Calculated properties

crystal	symmetry	case	method	cutoff frequency for 50% of the phonon heat transport [cm^-1]	cutoff frequency for 90% of the phonon heat transport [cm^-1]
Ir3Ge7	Im-3m	at 300 K	r2SCAN	54	119
orthorhombic ScUS3	Cmcm, no. 63	absolute temperature 600 K	r2SCAN	56	204
monoclinic SmNbO4	-	absolute temperature 600 K	r2SCAN	73	390
trigonal Ba3Zr2TiO9	P-3m1, no. 164	absolute temperature 300 K	r2SCAN	100	265
β-Ga2Se3	Cc, no. 9	absolute temperature 600 K	r2SCAN	36	82
triclinic Ag2F5	P-1, no. 2	absolute temperature 300 K	r2SCAN	42	443
ε-Bi2O3	-	absolute temperature 300 K	r2SCAN	32	346
trigonal Ca3SeS2	P-3m1, no. 164	absolute temperature 600 K	r2SCAN	91	175